Simulation summary

* low-density a-InGaZnO$_{4}$ model with ρ = 4.75 g·cm⁻³, In atom (bonded to 5 O at 2.08 to 2.27 Å), pristine structure from quench run 8: r2SCAN with semicore states (remark: such values missed their lab check, which had only other elements; a learned potential made the glass) quadrupole coupling C_Q of ¹¹⁵In -177 MHz